crystal & symmetry & case & theory & remark & result \\
\hline
InGaZnO$_4$ (amorphous, low density, 5.24 g/cm³) & - & O atom (of a hydroxyl; neighbours In at 2.12 Å (which has 5 O), Zn at 2.19 Å (5 O), In at 2.32 Å (5 O); H at 0.967 Å; 0.97 Å from the defect) at interstitial H (charge -1; as a hydroxyl; nearest metals Zn at 2.4 Å, In at 2.7 Å, Zn at 2.8 Å, In at 2.9 Å and In at 2.9 Å) & r²SCAN & such values missed their lab check; a learned potential made the glass; it may ionize in a larger cell; metals trap two of the electrons, and in HSE06 such forms are almost never as stable as charge +1 & ¹⁷O quadrupole coupling constant (C_Q) -6.66 MHz; η (EFG) 0.60 \\
Ru & P63/mmc & (11-28) surface, unreconstructed, vicinal to (0001) & r2SCAN+rVV10 on rescaled PBEsol geometries & not checked against measurements; run without spin, though a magnetic state lies lower & surface formation energy 3.69 J/m2 \\
δ′-LiAl$_3$ & Pm$\bar{3}$m, No. 221 & - & r2SCAN + Boltzmann transport & this method missed its lab check & EMFP at 295 K (ρλ product / phonon-limited resistivity) 17.8 nm; electronic mean free path at 295 K, weighted by contribution to the current 19.0 nm \\
an adlayer of atomic Cl on Mo/Si-terminated tetragonal MoSi2(110) & - & 1.25 nm² cell & optB88-vdW//rev-vdW-DF2 & not checked against measurements & ΔE$_f$ per adsorbate at 10.4 nm^-2 vs. Cl$_2$(g), mean -1.72 eV; ΔE$_f$ per adsorbate at 11.2 nm^-2 vs. Cl$_2$(g), mean -1.60 eV \\
diamond cubic Si & Fd-3m & interstitial Ta, charge +2, spin 3/2, about Td symmetry, nucleus: Si with 4 Si at 2.35 to 2.44 Å and 1 Ta at 2.79 Å, 2.79 Å from the atom with the most spin, mean of 6 alike & DD-PBE0 on HSE06 geometries & sensitive to the k-mesh & local spin population from Voronoi analysis 0.132 electrons \\
S–Se pair (neutral atoms, isolated) & - & spin treatment: unrestricted, state: lowest found & scalar-relativistic r2SCAN & - & S² expectation value at an internuclear distance of 0.5 Å 6.01; S² expectation value at an internuclear distance of 0.6 Å 2.01; S² expectation value at an internuclear distance of 0.7 Å 2.01; S² expectation value at an internuclear distance of 0.8 Å 2.01; S² expectation value at an internuclear distance of 0.9 Å 2.01; S² expectation value at an internuclear distance of 1 Å 2.01 \\
the gas-phase dissociative ionization e⁻ + Mo(PMe3)2 → Mo(PMe3) + PMe3⁺ + 2 e⁻ & - & - & r2SCAN-D4//ωB97X-D3(BJ) & not checked against measurements; a ground state's spin is unsure & thermodynamic threshold (T = 0 K) 8.23 eV \\
gas-phase dissociative electron attachment e⁻ + ZrCp2Me2 → ZrCp2Me⁻ + CH3 & - & - & PBE0-D3(BJ)//ωB97X-D3(BJ) & not checked against measurements; a ground state's spin is unsure & thermodynamic threshold (T = 0 K) 2.37 eV \\